Simulation summary

Crystal  Symmetry  System  Functional  a-axis length [angstrom]  Length of lattice vector c [angstrom]  Theoretical density [g/cm³]  Mean nearest-neighbour (NN) spacing [angstrom]  Mean Mg-site bond distance (CN = 12) [angstrom]
MgAl2HfO6  P4/mmm, no. 123  at 6 GPa  DFT (PBE)  3.591  7.300  6.221  1.946  2.648